Simulation summary

Q: What does r2SCAN give for the O(i)–O(i) pair in silicon (Si) (charge 0, Cs symmetry, local vibrational mode: the highest of 4, an asymmetric Si-O-Si stretch)?
A: The ¹⁶O → ¹⁸O isotope shift of the harmonic frequency (both defect O atoms substituted) is -49.2 cm-1.

Q: What does r2SCAN give for C on O's site next to Ge on Si's site in alpha-quartz SiO2 in P3221 (charge -1, C1 symmetry, local vibrational mode: the only one, an asymmetric Si-C-Ge stretch, in a phonon gap) (remark: its lab check passed, but had no case like this)?
A: The harmonic vibrational frequency shift on substituting ¹³C for the defect's ¹²C is -25.8 cm-1.